Compound & System & Theory & Remark & Result \\
\hline
outward diffusion of C at the Pd(111) surface & 1.7 C atoms/nm², from its most stable site 2.15 to 4.3 Å deep to that up to 2.15 Å deep & rev-vdW-DF2 & - & overall activation energy (no ZPE) 1.45 eV; ZPE-corrected barrier minus uncorrected barrier 0 eV; attempt frequency at 300 °C 6.2e+12 s⁻¹ \\
Ne–I pair (neutral atoms, isolated) & lowest state identified, atoms colliding head-on, vs. initial relative kinetic energy & scalar-relativistic CCSD(T) & not checked against measurements & internuclear separation at closest approach for E = 1 eV 2.235 angstrom; internuclear separation at closest approach for E = 3 eV 1.915 angstrom; internuclear separation at closest approach for E = 10 eV 1.555 angstrom; internuclear separation at closest approach for E = 30 eV 1.255 angstrom; internuclear separation at closest approach for E = 100 eV 0.981 angstrom; internuclear separation at closest approach for E = 300 eV 0.746 angstrom \\
non-defect O atom near the interface of a-InGa$_3$Zn$_2$O$_8$ with an a-Al$_2$O$_3$ overlayer & 1.2 Å into the amorphous Al2O3 from interface 1, total charge +1, reaction: O-H → H on another O, sought towards the channel's middle & r2SCAN meta-GGA & one path at one site in one model; the products have a lower arrangement; not checked against measurements & energy of the transition state relative to the final state 0.94 eV \\
gaseous Sn(tBu) & name: (tert-butyl)tin & ωB97M-V//ωB97X-D3(BJ) & - & cation energy change on optimisation from the neutral molecule's geometry -0.09 eV; change in anion energy upon geometry optimization from the neutral structure -0.10 eV \\